| compound | space group | system | theory | remark | result |
|---|---|---|---|---|---|
| Ta4AlC3 | P63/mmc | r2SCAN structure | r2SCAN + Boltzmann transport with a constant mean free path | this method missed its lab check | weak-field ordinary Hall coefficient at 295 K with the magnetic field along the a axis -9.34 ×10⁻¹⁰ m³/C; low-field ordinary Hall coeff. (295 K, B ∥ c, n-type negative) 0.030 ×10⁻¹⁰ m³/C; orientation-averaged normal Hall coefficient at 295 K (low field, negative for n-type conduction) -6.21 ×10⁻¹⁰ m³/C |
| tetragonal LaIrIn5 | P4/mmm | r2SCAN-relaxed structure | r2SCAN + Boltzmann transport with a constant mean free path | this method missed its lab check; the bands' parts of the mean Hall coefficient nearly cancel, so unequal scattering could change even its sign | weak-field ordinary Hall coefficient at 295 K with the magnetic field along the a axis 1.00 ×10⁻¹⁰ m³/C; low-field ordinary Hall coeff. (295 K, B ∥ c, n-type negative) -5.29 ×10⁻¹⁰ m³/C; orientation-averaged normal Hall coefficient at 295 K (low field, negative for n-type conduction) -1.09 ×10⁻¹⁰ m³/C |
| TiPtSi | Pnma | r2SCAN structure, axes b < a < c | HSE06 + Boltzmann transport with a constant relaxation time | the same calculation in r2SCAN missed its lab check on Hall coefficients for a constant mean free path; a component's sign depends on the scattering that is assumed | weak-field ordinary Hall coefficient at 295 K with the magnetic field along the a axis -37.1 ×10⁻¹⁰ m³/C; ordinary Hall coefficient R0 at 295 K in a weak field parallel to b (negative for electron-like carriers) 56.7 ×10⁻¹⁰ m³/C; low-field ordinary Hall coeff. (295 K, B ∥ c, n-type negative) -11.5 ×10⁻¹⁰ m³/C; orientation-averaged normal Hall coefficient at 295 K (low field, negative for n-type conduction) 2.73 ×10⁻¹⁰ m³/C |
| hexagonal Zr5Ir3 | P63/mcm | r2SCAN-relaxed structure | HSE06 + Boltzmann transport with a constant mean free path | the same calculation in r2SCAN missed its lab check; so anisotropic that a polycrystal's value can lie far from the mean | weak-field ordinary Hall coefficient at 295 K with the magnetic field along the a axis 0.734 ×10⁻¹⁰ m³/C; low-field ordinary Hall coeff. (295 K, B ∥ c, n-type negative) -11.4 ×10⁻¹⁰ m³/C; orientation-averaged normal Hall coefficient at 295 K (low field, negative for n-type conduction) -3.31 ×10⁻¹⁰ m³/C |
| tetragonal Li2Ca2Ta3O10 | I4/mmm | r2SCAN-relaxed structure | LAK + Boltzmann transport with a constant mean free path | the same calculation in r2SCAN missed its lab check; so anisotropic that a polycrystal's value can lie far from the mean; numerically unsure, as it hardly conducts in one direction | weak-field ordinary Hall coefficient at 295 K with the magnetic field along the a axis -35.5 ×10⁻¹⁰ m³/C; low-field ordinary Hall coeff. (295 K, B ∥ c, n-type negative) -13.3 ×10⁻¹⁰ m³/C; orientation-averaged normal Hall coefficient at 295 K (low field, negative for n-type conduction) -28.1 ×10⁻¹⁰ m³/C |
| tetragonal Sc2Ir5SiB2 | P4/mbm | r2SCAN-relaxed structure | HSE06 + Boltzmann transport with a constant relaxation time | the same calculation in r2SCAN missed its lab check on Hall coefficients for a constant mean free path; so anisotropic that a polycrystal's value can lie far from the mean | weak-field ordinary Hall coefficient at 295 K with the magnetic field along the a axis -2.62 ×10⁻¹⁰ m³/C; low-field ordinary Hall coeff. (295 K, B ∥ c, n-type negative) -25.8 ×10⁻¹⁰ m³/C; orientation-averaged normal Hall coefficient at 295 K (low field, negative for n-type conduction) -10.4 ×10⁻¹⁰ m³/C |
| LuCu5 | F-43m | r2SCAN structure | r2SCAN + Boltzmann transport with a constant relaxation time | this method missed its lab check on Hall coefficients for a constant mean free path | ordinary RH (295 K, B → 0) 1.98 ×10⁻¹⁰ m³/C |
| tetragonal BaAg2Sn2 | I4/mmm | r2SCAN-relaxed structure | r2SCAN + Boltzmann transport with a constant relaxation time | this method missed its lab check on Hall coefficients for a constant mean free path | weak-field ordinary Hall coefficient at 295 K with the magnetic field along the a axis 2.16 ×10⁻¹⁰ m³/C; low-field ordinary Hall coeff. (295 K, B ∥ c, n-type negative) -0.130 ×10⁻¹⁰ m³/C; orientation-averaged normal Hall coefficient at 295 K (low field, negative for n-type conduction) 1.40 ×10⁻¹⁰ m³/C |
| Mo | Im-3m | - | RPBE + Boltzmann transport with electron-phonon scattering | the same calculation in r2SCAN missed its lab check on Hall coefficients for a constant mean free path | ordinary RH (295 K, B → 0) 1.93 ×10⁻¹⁰ m³/C; phonon-limited μH(295 K) 33 cm2/V·s |
| Heusler Cu2HfAl | Fm-3m | r2SCAN-relaxed structure | PBEsol + Boltzmann transport with a constant relaxation time | the same calculation in r2SCAN missed its lab check on Hall coefficients for a constant mean free path | ordinary RH (295 K, B → 0) -2.25 ×10⁻¹⁰ m³/C |
| hexagonal LuPt2B | P6222 | r2SCAN-relaxed structure | PBEsol + Boltzmann transport with a constant mean free path | the same calculation in r2SCAN missed its lab check; the mean Hall coefficient's sign depends on the scattering that is assumed | weak-field ordinary Hall coefficient at 295 K with the magnetic field along the a axis 22.1 ×10⁻¹⁰ m³/C; low-field ordinary Hall coeff. (295 K, B ∥ c, n-type negative) 13.3 ×10⁻¹⁰ m³/C; orientation-averaged normal Hall coefficient at 295 K (low field, negative for n-type conduction) 19.2 ×10⁻¹⁰ m³/C |
| La7Os4C9 | C2/m | r2SCAN structure, axes b < c < a | PBEsol + Boltzmann transport with a constant relaxation time | the same calculation in r2SCAN missed its lab check on Hall coefficients for a constant mean free path | orientation-averaged normal Hall coefficient at 295 K (low field, negative for n-type conduction) 11.6 ×10⁻¹⁰ m³/C |
| hexagonal HfBe5 | P6/mmm | r2SCAN-relaxed structure | HSE06 + Boltzmann transport with a constant relaxation time | the same calculation in r2SCAN missed its lab check on Hall coefficients for a constant mean free path | weak-field ordinary Hall coefficient at 295 K with the magnetic field along the a axis 6.70 ×10⁻¹⁰ m³/C; low-field ordinary Hall coeff. (295 K, B ∥ c, n-type negative) 9.44 ×10⁻¹⁰ m³/C; orientation-averaged normal Hall coefficient at 295 K (low field, negative for n-type conduction) 7.61 ×10⁻¹⁰ m³/C |
| ScPt2Si | Cmcm | r2SCAN structure, axes a < c < b | PBEsol + Boltzmann transport with a constant relaxation time | the same calculation in r2SCAN missed its lab check on Hall coefficients for a constant mean free path; a component's sign depends on the scattering that is assumed; so anisotropic that a polycrystal's value can lie far from the mean | weak-field ordinary Hall coefficient at 295 K with the magnetic field along the a axis -2.87 ×10⁻¹⁰ m³/C; ordinary Hall coefficient R0 at 295 K in a weak field parallel to b (negative for electron-like carriers) 2.11 ×10⁻¹⁰ m³/C; low-field ordinary Hall coeff. (295 K, B ∥ c, n-type negative) 2.59 ×10⁻¹⁰ m³/C; orientation-averaged normal Hall coefficient at 295 K (low field, negative for n-type conduction) 0.608 ×10⁻¹⁰ m³/C |
| hexagonal ZrOsGe | P-62m | r2SCAN-relaxed structure | HSE06 + Boltzmann transport with a constant relaxation time | the same calculation in r2SCAN missed its lab check on Hall coefficients for a constant mean free path; a component's sign depends on the scattering that is assumed; so anisotropic that a polycrystal's value can lie far from the mean | weak-field ordinary Hall coefficient at 295 K with the magnetic field along the a axis 0.891 ×10⁻¹⁰ m³/C; low-field ordinary Hall coeff. (295 K, B ∥ c, n-type negative) -20.2 ×10⁻¹⁰ m³/C; orientation-averaged normal Hall coefficient at 295 K (low field, negative for n-type conduction) -6.14 ×10⁻¹⁰ m³/C |
| Hg2Cd | I4/mmm | r2SCAN structure | r2SCAN + Boltzmann transport with a constant mean free path | this method missed its lab check; the lattice has imaginary phonons at 295 K in one or more functionals; the mean Hall coefficient's sign depends on the scattering that is assumed; the bands' parts of the mean Hall coefficient nearly cancel, so unequal scattering could change even its sign | weak-field ordinary Hall coefficient at 295 K with the magnetic field along the a axis 0.535 ×10⁻¹⁰ m³/C; low-field ordinary Hall coeff. (295 K, B ∥ c, n-type negative) 0.331 ×10⁻¹⁰ m³/C; orientation-averaged normal Hall coefficient at 295 K (low field, negative for n-type conduction) 0.467 ×10⁻¹⁰ m³/C |
| BaSn | Cmcm | r2SCAN structure, axes c < a < b | PBEsol + Boltzmann transport with a constant mean free path | the same calculation in r2SCAN missed its lab check; the mean Hall coefficient's sign depends on the scattering that is assumed; so anisotropic that a polycrystal's value can lie far from the mean | weak-field ordinary Hall coefficient at 295 K with the magnetic field along the a axis -31.7 ×10⁻¹⁰ m³/C; ordinary Hall coefficient R0 at 295 K in a weak field parallel to b (negative for electron-like carriers) 14.0 ×10⁻¹⁰ m³/C; low-field ordinary Hall coeff. (295 K, B ∥ c, n-type negative) -31.2 ×10⁻¹⁰ m³/C; orientation-averaged normal Hall coefficient at 295 K (low field, negative for n-type conduction) -16.3 ×10⁻¹⁰ m³/C |
| YB4 | P4/mbm | r2SCAN structure | PBEsol + Boltzmann transport with a constant mean free path | the same calculation in r2SCAN missed its lab check; so anisotropic that a polycrystal's value can lie far from the mean | weak-field ordinary Hall coefficient at 295 K with the magnetic field along the a axis -1.57 ×10⁻¹⁰ m³/C; low-field ordinary Hall coeff. (295 K, B ∥ c, n-type negative) -14.3 ×10⁻¹⁰ m³/C; orientation-averaged normal Hall coefficient at 295 K (low field, negative for n-type conduction) -5.81 ×10⁻¹⁰ m³/C |
| K2SnBi | Pbcm | r2SCAN structure, axes c < a < b | HSE06 + Boltzmann transport with a constant relaxation time | the same calculation in r2SCAN missed its lab check on Hall coefficients for a constant mean free path; without dispersion, so weakly bound layers or chains may lie too far apart; this method found a gap on its coarse mesh, which may be false; a component's sign depends on the scattering that is assumed; so anisotropic that a polycrystal's value can lie far from the mean; numerically unsure, as it hardly conducts in one direction | weak-field ordinary Hall coefficient at 295 K with the magnetic field along the a axis -18.2 ×10⁻¹⁰ m³/C; ordinary Hall coefficient R0 at 295 K in a weak field parallel to b (negative for electron-like carriers) 22.8 ×10⁻¹⁰ m³/C; low-field ordinary Hall coeff. (295 K, B ∥ c, n-type negative) -300 ×10⁻¹⁰ m³/C; orientation-averaged normal Hall coefficient at 295 K (low field, negative for n-type conduction) -98.4 ×10⁻¹⁰ m³/C |
| CuAu-type MgIn | - | r2SCAN-relaxed structure | HSE06 + Boltzmann transport with a constant relaxation time | the same calculation in r2SCAN missed its lab check on Hall coefficients for a constant mean free path; the mean Hall coefficient's sign depends on the scattering that is assumed | weak-field ordinary Hall coefficient at 295 K with the magnetic field along the a axis -0.255 ×10⁻¹⁰ m³/C; low-field ordinary Hall coeff. (295 K, B ∥ c, n-type negative) -0.059 ×10⁻¹⁰ m³/C; orientation-averaged normal Hall coefficient at 295 K (low field, negative for n-type conduction) -0.190 ×10⁻¹⁰ m³/C |
| tetragonal MoB | I41/amd | r2SCAN-relaxed structure | HSE06 + Boltzmann transport with a constant relaxation time | the same calculation in r2SCAN missed its lab check on Hall coefficients for a constant mean free path | weak-field ordinary Hall coefficient at 295 K with the magnetic field along the a axis -1.14 ×10⁻¹⁰ m³/C; low-field ordinary Hall coeff. (295 K, B ∥ c, n-type negative) -0.153 ×10⁻¹⁰ m³/C; orientation-averaged normal Hall coefficient at 295 K (low field, negative for n-type conduction) -0.813 ×10⁻¹⁰ m³/C |
| NiSb3 | Im-3 | r2SCAN structure | r2SCAN + SOC + Boltzmann transport with a constant relaxation time | the same calculation in r2SCAN missed its lab check on Hall coefficients for a constant mean free path | ordinary RH (295 K, B → 0) -4.04 ×10⁻¹⁰ m³/C |
| orthorhombic CaPtAl | Pnma | r2SCAN-optimized geometry with lattice parameters b < a < c | r2SCAN + SOC + Boltzmann transport with a constant relaxation time | the same calculation in r2SCAN missed its lab check on Hall coefficients for a constant mean free path; the mean Hall coefficient's sign depends on the scattering that is assumed; so anisotropic that a polycrystal's value can lie far from the mean | weak-field ordinary Hall coefficient at 295 K with the magnetic field along the a axis 4.50 ×10⁻¹⁰ m³/C; ordinary Hall coefficient R0 at 295 K in a weak field parallel to b (negative for electron-like carriers) -7.74 ×10⁻¹⁰ m³/C; low-field ordinary Hall coeff. (295 K, B ∥ c, n-type negative) 2.53 ×10⁻¹⁰ m³/C; orientation-averaged normal Hall coefficient at 295 K (low field, negative for n-type conduction) -0.236 ×10⁻¹⁰ m³/C |
| tetragonal MgRuSn4 | I4/mcm | r2SCAN-relaxed structure | PBEsol + Boltzmann transport with a constant mean free path | the same calculation in r2SCAN missed its lab check; the mean Hall coefficient's sign depends on the scattering that is assumed; so anisotropic that a polycrystal's value can lie far from the mean | weak-field ordinary Hall coefficient at 295 K with the magnetic field along the a axis -15.7 ×10⁻¹⁰ m³/C; low-field ordinary Hall coeff. (295 K, B ∥ c, n-type negative) -25.4 ×10⁻¹⁰ m³/C; orientation-averaged normal Hall coefficient at 295 K (low field, negative for n-type conduction) -18.9 ×10⁻¹⁰ m³/C |
| orthorhombic SrNiIn4 | Cmcm | r2SCAN-relaxed structure, a < c < b | PBEsol + Boltzmann transport with a constant relaxation time | the same calculation in r2SCAN missed its lab check on Hall coefficients for a constant mean free path | weak-field ordinary Hall coefficient at 295 K with the magnetic field along the a axis 0.152 ×10⁻¹⁰ m³/C; ordinary Hall coefficient R0 at 295 K in a weak field parallel to b (negative for electron-like carriers) 0.692 ×10⁻¹⁰ m³/C; low-field ordinary Hall coeff. (295 K, B ∥ c, n-type negative) 3.15 ×10⁻¹⁰ m³/C; orientation-averaged normal Hall coefficient at 295 K (low field, negative for n-type conduction) 1.33 ×10⁻¹⁰ m³/C |
| cubic CsHgCl3 | Pm-3m | r2SCAN-relaxed structure | r2SCAN + SOC + Boltzmann transport with a constant mean free path | the same calculation in r2SCAN missed its lab check; without dispersion, so weakly bound layers or chains may lie too far apart; its Fermi surface is small, so slight doping could change this greatly; it has a gap, or nearly one, in some functional, so may be no metal; may not be converged | ordinary RH (295 K, B → 0) 95.1 ×10⁻¹⁰ m³/C |
| Ti2AlN MAX phase | - | r2SCAN-relaxed structure | HSE06 + Boltzmann transport with a constant mean free path | the same calculation in r2SCAN missed its lab check | weak-field ordinary Hall coefficient at 295 K with the magnetic field along the a axis -0.241 ×10⁻¹⁰ m³/C; low-field ordinary Hall coeff. (295 K, B ∥ c, n-type negative) -2.93 ×10⁻¹⁰ m³/C; orientation-averaged normal Hall coefficient at 295 K (low field, negative for n-type conduction) -1.14 ×10⁻¹⁰ m³/C |
| PtHg | P4/mmm | r2SCAN structure | LAK + Boltzmann transport with a constant mean free path | the same calculation in r2SCAN missed its lab check; the mean Hall coefficient's sign depends on the scattering that is assumed | weak-field ordinary Hall coefficient at 295 K with the magnetic field along the a axis -0.561 ×10⁻¹⁰ m³/C; low-field ordinary Hall coeff. (295 K, B ∥ c, n-type negative) 2.10 ×10⁻¹⁰ m³/C; orientation-averaged normal Hall coefficient at 295 K (low field, negative for n-type conduction) 0.326 ×10⁻¹⁰ m³/C |
| orthorhombic Zr3As2 | Pnma | r²SCAN geometry, b < c < a setting | r2SCAN + SOC + Boltzmann transport with a constant relaxation time | the same calculation in r2SCAN missed its lab check on Hall coefficients for a constant mean free path; a component's sign depends on the scattering that is assumed | weak-field ordinary Hall coefficient at 295 K with the magnetic field along the a axis -7.68 ×10⁻¹⁰ m³/C; ordinary Hall coefficient R0 at 295 K in a weak field parallel to b (negative for electron-like carriers) -38.5 ×10⁻¹⁰ m³/C; low-field ordinary Hall coeff. (295 K, B ∥ c, n-type negative) 3.35 ×10⁻¹⁰ m³/C; orientation-averaged normal Hall coefficient at 295 K (low field, negative for n-type conduction) -14.3 ×10⁻¹⁰ m³/C |
| tetragonal Hf4NiP | P4/mcc | r2SCAN-relaxed structure | HSE06 + Boltzmann transport with a constant mean free path | the same calculation in r2SCAN missed its lab check; a component's sign depends on the scattering that is assumed | weak-field ordinary Hall coefficient at 295 K with the magnetic field along the a axis -1.74 ×10⁻¹⁰ m³/C; low-field ordinary Hall coeff. (295 K, B ∥ c, n-type negative) -9.70 ×10⁻¹⁰ m³/C; orientation-averaged normal Hall coefficient at 295 K (low field, negative for n-type conduction) -4.39 ×10⁻¹⁰ m³/C |
| LiIrAl2 | Fm-3m | r2SCAN structure | r2SCAN + Boltzmann transport with a constant relaxation time | this method missed its lab check on Hall coefficients for a constant mean free path | ordinary RH (295 K, B → 0) 0.772 ×10⁻¹⁰ m³/C |
| cubic LaBi | Fm-3m | r2SCAN-relaxed structure | r2SCAN + SOC + Boltzmann transport with a constant mean free path | the same calculation in r2SCAN missed its lab check; without dispersion, so weakly bound layers or chains may lie too far apart; the mean Hall coefficient's sign depends on the scattering that is assumed | ordinary RH (295 K, B → 0) -31.9 ×10⁻¹⁰ m³/C |